Calculations on Ta3W2Mo3 (R-3m) with v2-sregTM yield a density of states within about 0.4 eV of the Fermi level of 0.565 states/eV per atom.
Calculations on Pd2Ge (palladium germanide) (P31m) with AM05 yield a density of states within about 0.4 eV of the Fermi level of 0.240 states/eV per atom.
Calculations on Cu substituting for Ni in RuCoNi2Si8 (Fmmm) (1 in 4) with HSE06 hybrid DFT yield a density of states within about 0.4 eV of the Fermi level of 0.196 states/eV per atom.
With optB88-vdW, we obtain for a tungsten-for-hafnium substitution (W_Hf) in Hf2AlGe4 (hafnium aluminum germanide) (P-4m2) (1 in 8) a density of states within about 0.4 eV of the Fermi level of 0.288 states/eV per atom.